First-principles data

We ran PBEsol on MnAu5Ni6 (Pmm2) (remark: doubtful) and found that its density of electronic states g(E) within roughly 0.4 eV on either side of the Fermi level is 1.265 states/eV per atom and its maximum site-projected spin moment is 3.356 Bohr magnetons. When a sheet of TaPtS2Se2 is calculated with LDA, the density of electronic states g(E) within roughly 0.4 eV on either side of the Fermi level is 0.482 states/eV per atom. We ran HSE06 on a lithium dopant on a palladium site (Li_Pd) in CaPd4Sn2 (I4/mcm) (sublattice concentration 1/16) and found that its density of electronic states g(E) within roughly 0.4 eV on either side of the Fermi level is 0.317 states/eV per atom. When a neutral vacancy on the zinc sublattice (V_Zn) (site 2 of 3) in Ba2Au3Zn4Al (P-4m2) (40-atom host supercell) is calculated with PBEsol, the density of electronic states g(E) within roughly 0.4 eV on either side of the Fermi level is 0.503 states/eV per atom. We ran PBEsol on Sr8MgIn2 (Immm) and found that its density of electronic states g(E) within roughly 0.4 eV on either side of the Fermi level is 0.903 states/eV per atom, its isotropic shear modulus μ (Hill approximation) is 11.90 GPa, its aggregate Young's modulus Y (VRH) is 29.25 GPa, its Voigt-Reuss-Hill Poisson ratio ν_VRH is 0.229, its aggregate compressional wave velocity V_P is 3.061 km s⁻¹ and its polycrystalline transverse sound velocity is 1.816 km s⁻¹. We ran PBEsol on a neutral vacancy on the ruthenium sublattice (V_Ru) (next to 3 Mo, 3 Ni and 6 Ru) in MoRu3Ni4 (Cm) (24-atom host supercell) and found that its density of electronic states g(E) within roughly 0.4 eV on either side of the Fermi level is 1.317 states/eV per atom. We ran PBEsol on a neutral vacancy on the palladium sublattice (V_Pd) in Pt5Pd2Zn (C2/m) (32-atom host supercell) and found that its density of electronic states g(E) within roughly 0.4 eV on either side of the Fermi level is 0.990 states/eV per atom. When an indium dopant on a nickel site (In_Ni) in B20 NiSi (sublattice concentration 1/16) is calculated with HSEsol, the density of electronic states g(E) within roughly 0.4 eV on either side of the Fermi level is 0.219 states/eV per atom. When TiIrCo4 (F-43m) is calculated with HSE06, the density of electronic states g(E) within roughly 0.4 eV on either side of the Fermi level is 0.625 states/eV per atom, the spin polarization around the Fermi energy is -27.13 % and the maximum site-projected spin moment is 2.205 Bohr magnetons. We ran r2SCAN on Au substituting for Pd (9-fold site) in BaPd5Ga2 (Immm) (1 in 20) and found that its density of electronic states g(E) within roughly 0.4 eV on either side of the Fermi level is 0.330 states/eV per atom. We ran PBEsol on a manganese dopant on a silicon site (Mn_Si) in beta-ZrSi (Cmcm) (sublattice concentration 1/12) and found that its density of electronic states g(E) within roughly 0.4 eV on either side of the Fermi level is 0.473 states/eV per atom, its spin polarization around the Fermi energy is -0.07 %, its total magnetization of the cell is 1.124 Bohr magnetons and its maximum site-projected spin moment is 1.221 Bohr magnetons. When Cu3AsS4 (P-43m) is calculated with AM05, the density of electronic states g(E) within roughly 0.4 eV on either side of the Fermi level is 0.395 states/eV per atom. We ran r2SCAN on ZrCu2Zn (Fm-3m) and found that its density of electronic states g(E) within roughly 0.4 eV on either side of the Fermi level is 0.352 states/eV per atom. We ran HSE06 on Pb substituting for Sn in Ag7Sn (Fm-3m) (1 in 4) (remark: doubtful) and found that its density of electronic states g(E) within roughly 0.4 eV on either side of the Fermi level is 0.260 states/eV per atom. When Ni substituting for Cu in Mg2IrCuO6 (R3) (1 in 4) is calculated with r2SCAN+rVV10 (remark: doubtful: the cells may be in different spin or electronic states, so their differences needn't come from the stated change), the density of electronic states g(E) within roughly 0.4 eV on either side of the Fermi level is 0.348 states/eV per atom. We ran HSE06 on a nitrogen dopant on a carbon site (N_C) (site 3 of 3) in Hf4NbC5 (R-3m) (sublattice concentration 1/20) and found that its density of electronic states g(E) within roughly 0.4 eV on either side of the Fermi level is 0.162 states/eV per atom.